Computed values

At the r2SCAN meta-GGA level, Sc at the Zr position (Sc_Zr) (site 1 of 2) in a sheet of Zr4SnSe10 (6.25% Sc) (remark: doubtful) shows a vacuum work function of 6.2 eV.

According to HSE06 hybrid DFT, the (10-10) face of D019 Ni3Sn (13.6 Å film) has a vacuum work function of 4.3 eV.

At the HISS level, the (010) face of Mg8Ag2In (Imm2, #44) (14.2 Å film) shows a vacuum work function of 3.6 eV.

According to r2SCAN meta-GGA, the (010) face of CaRhBi (Pnma, #62) (9.3 Å film) has a vacuum work function of 3.6 eV.

At the r2SCAN meta-GGA level, a (0001) film of Ti4In3 (about 12 Å thick ({0001} on the underlying hexagonal axes), with Mg for the outermost In) (remark: doubtful) shows a vacuum work function of 4.1 eV.

According to rev-vdW-DF2, a two-dimensional (2D) nanosheet of Bi3Te4 (R-3m, #166) (2 layers) has a vacuum work function of 4.5 eV.

At the r2SCAN meta-GGA level, the (100) surface of V2CoNi2Si4 (I4mm) (7.5 Å film) (remark: doubtful) shows a vacuum work function of 4.3 eV.

At the HSEsol level, the (110) surface of Ti3GeC (Cmcm) (6.0 Å film) shows a vacuum work function of 3.5 eV.